DFT results

Task: estimate the r²SCAN+rVV10 result for discandium carbide (P-3m1).
Answer: adhesion energy per unit area on Cu(111) calculated with r2SCAN+rVV10 3.22 J/m^2, excess energy per unit area of the interface with copper (111) at the r²SCAN+rVV10 level -0.26 J/m^2 and wetting ratio with the copper (111) surface calculated using r2SCAN with the rVV10 van der Waals correction 0.866

Q: What does r²SCAN+rVV10 give for Ti8ON3 (Immm) (partner: Cu(111))?
A: The adhesion energy per unit area on Cu(111) calculated with r2SCAN+rVV10 is 3.38 J/m^2.